## amorphous InGaZnO₄ surface with OH at an areal density of 6.9 nm⁻², surface Ga atom (bonded to 3 O, and to Br of the adsorbate; 1.1 Å below the adsorbate-free surface's top heavy atom) beside reacted HBr (split into Br (on Ga) and H (on O)), coverage 0.86 per nm²
HSE06 ΔSCF on r²SCAN+rVV10 geometries results
remark: its lab check passed, but had no case like this; one small patch, and a learned potential made the glass; the surface is metastable, as it has a lower form; its calibration, in a metal, may not carry over; other products may be lower
Ga 2p3/2 binding energy (referenced to the vacuum level of the adsorbate-free surface, calibrated to one measured line): 1122.58 eV